1. Ta3Nb2 (C2/m): DFT (PBEsol) (remark: doubtful: it includes the strain energy of another functional's geometry) ΔHf 0.01 eV atom⁻¹
2. InGaTe5 (I-4): DFT (PBEsol) ΔHf -0.20 eV atom⁻¹
3. MgZr (R-3m): WC (remark: doubtful: it includes the strain energy of another functional's geometry) ΔHf 0.06 eV atom⁻¹
4. V2AsP (Amm2): DFT (PBE) (remark: doubtful: it includes the strain energy of another functional's geometry) ΔHf -0.64 eV atom⁻¹